Calculated properties

| formula | space group | functional | ΔE$_f$ [eV atom⁻¹] |
|---|---|---|---|
| tetragonal cesium lithium cadmium selenide CsLiCdSe$_2$ | No. 119 | r2SCAN+rVV10 | -1.25 |
| K2AgBiCl6 | R3 | r2SCAN+rVV10 | -1.56 |